Calculations on P6$_3$22 CaTa$_4$O$_{11}$(11$\bar{2}$0) on a P$\bar{3}$m1 CaMg$_2$N$_2$(0001) substrate with r2SCAN+rVV10 with HSE06 band edges yield a valence offset (film less substrate) of -1.97 eV and a conduction offset (film less substrate) of -0.32 eV.

Calculations on I$\bar{4}$2d AgAlTe$_2$(101) on an I$\bar{4}$2d ZnSnSb$_2$(101) substrate, coincidence cell 2 with r2SCAN+rVV10 with dielectric-dependent hybrid r2SCAN band edges (remark: this method missed its lab check) yield a valence offset (film less substrate) of -0.74 eV and a conduction offset (film less substrate) of 1.23 eV.

Calculations on P6$_3$mc InN(0001)A on a P4$_2$/nmc ZrO$_2$(101) substrate with r2SCAN+rVV10 with HSE06 band edges yield a valence offset (film less substrate) of 2.10 eV and a conduction offset (film less substrate) of -2.91 eV.

With r2SCAN+rVV10 with HSE06 band edges, we obtain for Pm$\bar{3}$m SrTiO$_3$(100) on a P$\bar{3}$m1 La$_2$O$_3$(0001) substrate a valence offset (film less substrate) of -0.28 eV and a conduction offset (film less substrate) of -2.22 eV.